First-principles data

With HSE06, we obtain for Al2 Ga3 Y1 (P-3m1) a mean density of states in a window of roughly ±0.4 eV centred on EF of 0.197 states/eV per atom.